DFT results

germanium-doped Zn₂SnO₄ (P₄₁₂₂) (Ge on 3.12% of Zn sites, 7.7 × 10²⁰ Ge atoms per cm³), neutral periodic dopants (6 O neighbours), undoped r2SCAN lattice, 2 site symmetry | r²SCAN (remark: not checked against measurements; another form is close in energy, and other methods may prefer it) | mean nearest-neighbour distance of germanium 1.950 angstrom | d_min(Ge–NN) 1.905 angstrom | longest Ge nearest-neighbor bond length 2.008 angstrom | Ge off-centering distance 0.06 angstrom | mean bond distance between the atom to be replaced and its first neighbours in the perfect host crystal 2.123 angstrom | mean stress-free linear lattice strain 0.212 %
MgZnO2 (Pmc21) with Ge on 6.25% of the Zn sites (1.3×10²¹ cm⁻³), ordered alloy, periodic array of neutral dopants, at the undoped r2SCAN lattice, site symmetry m | r²SCAN (remark: not checked against measurements; another form is close in energy, and other methods may prefer it) | mean nearest-neighbour distance of germanium 2.158 angstrom | d_min(Ge–NN) 1.932 angstrom | longest Ge nearest-neighbor bond length 2.807 angstrom | Ge off-centering distance 0.07 angstrom | mean bond distance between the atom to be replaced and its first neighbours in the perfect host crystal 1.982 angstrom | mean stress-free linear lattice strain 0.223 %